Simulation summary

[mBEEF] NbNi2Si2 (space group #139): volume per atom = 12.5 A^3/atom
[HSE06] Ag2InGa (space group P4/mmm): volume per atom = 19.2 A^3/atom
[MACE-MPA-0 (machine-learned potential)] Ca4GeO8Si (space group #22): volume per atom = 14.1 A^3/atom
[MACE-MPA-0+D3(BJ) (machine-learned potential)] Ag4SSe3Sn2Te2 (space group #1): volume per atom = 28.4 A^3/atom